Simulation summary

Q: What does HSE06 give for a (11$\bar{2}$0) slab of KAsSeO$_{6}$ [P312, no. 149] (4.8 Å slab)?
A: The ionization energy is 7.9 eV.

Q: What does PBEsol give for a (11$\bar{2}$0) slab of Hf$_{2}$CN$_{4}$ [P$\bar{3}$m1, no. 164] (5.3 Å slab)?
A: The ionization energy is 4.9 eV.

Task: estimate the r²SCAN result for the (001) surface of InTaO4 [C2/m] (19.9 Å film).
Answer: ionization energy 8.5 eV

Q: What does HSE06 give for a (110) slab of half-Heusler ZrNiGe [F$\bar{4}$3m, no. 216] (8.2 Å slab)?
A: The ionization energy is 3.9 eV.

Q: What does r²SCAN give for a (001) slab of MgZnSi$_{2}$O$_{6}$ [C2/c, no. 15] (9.9 Å slab)?
A: The ionization energy is 6.8 eV.

Task: estimate the MS1 result for a (11$\bar{2}$0) slab of Pb$_{2}$CdSnTe$_{4}$ [R3m, no. 160] (11.2 Å slab).
Answer: ionization energy 4.8 eV

Q: What does HSE06+D3(BJ) give for a sheet of ThNI [P4/nmm, no. 129] (number of layers: 2)?
A: The ionization energy is 6.6 eV.

Q: What does PBEsol give for a (001) slab of ZrF$_{4}$ [P2$_{1}$/c, no. 14] (7.7 Å slab)?
A: The ionization energy is 10.1 eV.

Task: estimate the r2SCAN+D3(BJ)-ATM result for a (100) slab of FrLiMgTe$_{2}$ [I$\bar{4}$m2, no. 119] (6.9 Å slab) (remark: doubtful: the cells may differ in a second way, such as a distortion that only some of them made, so their differences needn't come from the stated change).
Answer: ionization energy 4.4 eV

Q: What does PBEsol give for a (010) slab of Be$_{2}$HgZnSe$_{4}$ [Cm, no. 8] (7.7 Å slab)?
A: The ionization energy is 5.8 eV.

Q: What does r2SCAN+D3(BJ)-ATM give for a (110) slab of Bi$_{3}$InSe$_{6}$ [Cmc2$_{1}$, no. 36] (8.9 Å slab)?
A: The ionization energy is 5.7 eV.

Q: What does PBEsol give for the (10-11) surface of SrMg2P2O8 [P-3] (11.8 Å film)?
A: The ionization energy is 6.4 eV.

Q: What does PBEsol give for a (11$\bar{2}$0) slab of ScCuOS [R$\bar{3}$m, no. 166] (9.0 Å slab)?
A: The ionization energy is 4.7 eV.

Q: What does LDA give for a (010) slab of AgBi$_{2}$Se$_{3}$Cl [P2$_{1}$/m, no. 11] (8.2 Å slab)?
A: The ionization energy is 5.3 eV.

Q: What does r²SCAN give for a (010) slab of Bi$_{3}$AsSe$_{3}$ [P2$_{1}$/m, no. 11] (4.2 Å slab)?
A: The ionization energy is 5.3 eV.

Task: estimate the PBEsol result for the (10-10) surface of Cd3SSeTe [P63mc] (11.3 Å film).
Answer: ionization energy 5.2 eV

Task: estimate the LDA result for a sheet of Tl$_{5}$InS$_{4}$ [C2/m, no. 12] (1 monolayer).
Answer: ionization energy 4.6 eV

Task: estimate the PBEsol+D3 result for a (11$\bar{2}$0) slab of Ga$_{2}$Al$_{2}$NP$_{3}$ [P3m1, no. 156] (5.5 Å slab).
Answer: ionization energy 5.4 eV

Q: What does HISS give for a sheet of Sn$_{4}$PtS$_{3}$Se$_{7}$ [Cm, no. 8] (number of layers: 2) (remark: doubtful)?
A: The ionization energy is 6.8 eV.

Q: What does r2SCAN+D3(BJ)-ATM give for a sheet of Te$_{2}$As$_{2}$S [P$\bar{1}$, no. 2] (number of layers: 2)?
A: The ionization energy is 5.3 eV.

Task: estimate the LDA result for a sheet of ScSeCl [Pmmn, no. 59] (number of layers: 2).
Answer: ionization energy 6.1 eV

Q: What does LDA give for the (110) surface of Rb2TiBr4I2 [C2/m] (12.4 Å film)?
A: The ionization energy is 6.0 eV.

Task: estimate the r2SCAN+D3(BJ) result for the (001) surface of IrBiO4 [P21/c] (3.7 Å film).
Answer: ionization energy 5.5 eV

Task: estimate the HSE06 result for the (001) surface of RbMnO4 [Pnma] (7.6 Å film).
Answer: ionization energy 8.5 eV